Simulation summary

compound & symmetry & system & theory & onset of strong absorption (10 per μm) [eV] & reflectance at 589 nm [%] & refractive index at 589 nm & extinction coefficient at 589 nm & refractive index at 193 nm & extinction coefficient at 193 nm \\
\hline
AgAlO2 & Pna21 & -0.5% biaxial strain in the (001) plane & DFT (PBEsol) & 3.548 & 13.69 & 2.159 & 0.164 & 2.075 & 0.879 \\